Q: What does DFT-r2SCAN give for LaY2Cu6 (P6/mmm)?
A: The mean Bader charge (La) is 1.39 e, the mean Bader charge (Y) is 1.69 e and the mean Bader charge (Cu) is -0.79 e.

Q: What does DFT-HSE06 give for Co₃SnTe₅ (P2/m)?
A: The computed band gap is 0.00 eV.